Computed values

gas-phase reaction POCl3 + NH3 → POCl2(NH2) + HCl | transition-state theory on r2SCAN-D4//PBE0-D3(BJ) (remark: not checked against measurements; the barrier from the reactants' complex may be much higher) | log10 of the rate per molecule in s⁻¹ under 100 Pa of the co-reactant (200 °C): -7.4 | log10 of the rate per molecule in s⁻¹ under 100 Pa of the co-reactant (300 °C): -5.6 | log10 of the rate per molecule in s⁻¹ under 100 Pa of the co-reactant (400 °C): -4.4
gas-phase reaction OsCp2 + H2O → OsCp(OH) + CpH | transition-state theory on CCSD(T)//PBE0-D3(BJ) (remark: not checked against measurements; the saddle lies below the separated products; the barrier from the reactants' complex may be much higher) | log10 of the rate per molecule in s⁻¹ under 100 Pa of the co-reactant (200 °C): -21.5 | log10 of the rate per molecule in s⁻¹ under 100 Pa of the co-reactant (300 °C): -17.1 | log10 of the rate per molecule in s⁻¹ under 100 Pa of the co-reactant (400 °C): -14.0
gas-phase reaction AlHMe2 + HF → AlMe2F + H2 | transition-state theory on PBE0-D3(BJ)//ωB97M-V (remark: not checked against measurements; the reactants first form a complex; the barrier from the reactants' complex may be much higher; at the collision or kT/h limit) | log10 of the rate per molecule in s⁻¹ under 100 Pa of the co-reactant (200 °C): 7.0
gas-phase reaction W(OEt)6 + NH3 → W(NH2)(OEt)5 + EtOH | transition-state theory on PBE0-D3(BJ) (remark: not checked against measurements; the barrier from the reactants' complex may be much higher) | log10 of the rate per molecule in s⁻¹ under 100 Pa of the co-reactant (200 °C): -10.2 | log10 of the rate per molecule in s⁻¹ under 100 Pa of the co-reactant (300 °C): -8.1 | log10 of the rate per molecule in s⁻¹ under 100 Pa of the co-reactant (400 °C): -6.6
the gas-phase reaction MoI4 + NH3 → MoI3(NH2) + HI | transition-state theory on ωB97M(2)//PBE0-D3(BJ) (remark: not checked against measurements; the barrier from the reactants' complex may be much higher) | log10 of the rate per molecule in s⁻¹ under 100 Pa of the co-reactant (200 °C): -6.2 | log10 of the rate per molecule in s⁻¹ under 100 Pa of the co-reactant (300 °C): -4.5 | log10 of the rate per molecule in s⁻¹ under 100 Pa of the co-reactant (400 °C): -3.2
gas-phase reaction Y(EtCp)3 + H2O → Y(EtCp)2(OH) + EtCpH | transition-state theory on r2SCAN-D4//PBE0-D3(BJ) (remark: not checked against measurements; the saddle lies below the separated products; the barrier from the reactants' complex may be much higher) | log10 of the rate per molecule in s⁻¹ under 100 Pa of the co-reactant (200 °C): 3.3 | log10 of the rate per molecule in s⁻¹ under 100 Pa of the co-reactant (300 °C): 3.1 | log10 of the rate per molecule in s⁻¹ under 100 Pa of the co-reactant (400 °C): 2.9
the gas-phase reaction VO(OiPr)3 + HF → VOF(OiPr)2 + iPrOH | transition-state theory on PBE0-D3(BJ) (remark: not checked against measurements; the barrier from the reactants' complex may be much higher) | log10 of the rate per molecule in s⁻¹ under 100 Pa of the co-reactant (200 °C): 1.0 | log10 of the rate per molecule in s⁻¹ under 100 Pa of the co-reactant (300 °C): 1.4 | log10 of the rate per molecule in s⁻¹ under 100 Pa of the co-reactant (400 °C): 1.6
the gas-phase reaction Hf(NMe2)4 + NH3 → Hf(NH2)(NMe2)3 + HNMe2 | transition-state theory on PBE0-D3(BJ) (remark: not checked against measurements; the saddle lies below the separated products; the barrier from the reactants' complex may be much higher) | log10 of the rate per molecule in s⁻¹ under 100 Pa of the co-reactant (200 °C): 0.4 | log10 of the rate per molecule in s⁻¹ under 100 Pa of the co-reactant (300 °C): 0.7 | log10 of the rate per molecule in s⁻¹ under 100 Pa of the co-reactant (400 °C): 0.9
gas-phase reaction P(OEt)3 + H2O → P(OH)(OEt)2 + EtOH | transition-state theory on ωB97M-V//PBE0-D3(BJ) (remark: not checked against measurements; the barrier from the reactants' complex may be much higher) | log10 of the rate per molecule in s⁻¹ under 100 Pa of the co-reactant (200 °C): -15.3 | log10 of the rate per molecule in s⁻¹ under 100 Pa of the co-reactant (300 °C): -12.3 | log10 of the rate per molecule in s⁻¹ under 100 Pa of the co-reactant (400 °C): -10.2
the gas-phase reaction Sb(OMe)3 + H2O → Sb(OH)(OMe)2 + MeOH | transition-state theory on r2SCAN-D4//PBE0-D3(BJ) (remark: not checked against measurements; the barrier from the reactants' complex may be much higher) | log10 of the rate per molecule in s⁻¹ under 100 Pa of the co-reactant (200 °C): -0.8 | log10 of the rate per molecule in s⁻¹ under 100 Pa of the co-reactant (300 °C): -0.3 | log10 of the rate per molecule in s⁻¹ under 100 Pa of the co-reactant (400 °C): 0.0
gas-phase reaction MoF6 + SiH4 → MoHF5 + SiH3F | transition-state theory on PBE0-D3(BJ) (remark: not checked against measurements) | log10 of the rate per molecule in s⁻¹ under 100 Pa of the co-reactant (200 °C): -7.0 | log10 of the rate per molecule in s⁻¹ under 100 Pa of the co-reactant (300 °C): -5.2 | log10 of the rate per molecule in s⁻¹ under 100 Pa of the co-reactant (400 °C): -3.9
gas-phase reaction B(OMe)3 + H2S → B(OMe)2(SH) + MeOH | transition-state theory on ωB97M-V//PBE0-D3(BJ) (remark: not checked against measurements; the barrier from the reactants' complex may be much higher) | log10 of the rate per molecule in s⁻¹ under 100 Pa of the co-reactant (200 °C): -10.9 | log10 of the rate per molecule in s⁻¹ under 100 Pa of the co-reactant (300 °C): -8.5 | log10 of the rate per molecule in s⁻¹ under 100 Pa of the co-reactant (400 °C): -6.8
the gas-phase reaction Al(OiPr)3 + H2O → Al(OH)(OiPr)2 + iPrOH | transition-state theory on ωB97M-V//PBE0-D3(BJ) (remark: not checked against measurements; the saddle lies below the separated products; the reactants first form a complex; the barrier from the reactants' complex may be much higher; at the collision or kT/h limit) | log10 of the rate per molecule in s⁻¹ under 100 Pa of the co-reactant (400 °C): 6.9
the gas-phase reaction TiCl4 + H2S → TiCl3(SH) + HCl | transition-state theory on ωB97M(2)//PBE0-D3(BJ) (remark: not checked against measurements; the barrier from the reactants' complex may be much higher) | log10 of the rate per molecule in s⁻¹ under 100 Pa of the co-reactant (200 °C): -7.0 | log10 of the rate per molecule in s⁻¹ under 100 Pa of the co-reactant (300 °C): -5.2 | log10 of the rate per molecule in s⁻¹ under 100 Pa of the co-reactant (400 °C): -3.9
gas-phase reaction Ni(dmamp)2 + HF → NiF(dmamp) + Hdmamp, dmamp: 1-dimethylamino-2-methyl-2-propoxo | transition-state theory on r2SCAN-D4//PBE0-D3(BJ) (remark: not checked against measurements; the saddle lies below the separated products; a ground state's spin is unsure; the program warned about an electronic state; the reactants first form a complex; the products need a change of spin; the barrier from the reactants' complex may be much higher) | log10 of the rate per molecule in s⁻¹ under 100 Pa of the co-reactant (200 °C): 5.6 | log10 of the rate per molecule in s⁻¹ under 100 Pa of the co-reactant (300 °C): 5.1 | log10 of the rate per molecule in s⁻¹ under 100 Pa of the co-reactant (400 °C): 4.8
gas-phase reaction Rh(dmap)3 + H2 → RhH(dmap)2 + Hdmap, dmap: 1-dimethylamino-2-propoxo | transition-state theory on ωB97M-V//PBE0-D3(BJ) (remark: not checked against measurements; oxidative addition wasn't searched) | log10 of the rate per molecule in s⁻¹ under 100 Pa of the co-reactant (200 °C): -3.8 | log10 of the rate per molecule in s⁻¹ under 100 Pa of the co-reactant (300 °C): -2.4 | log10 of the rate per molecule in s⁻¹ under 100 Pa of the co-reactant (400 °C): -1.4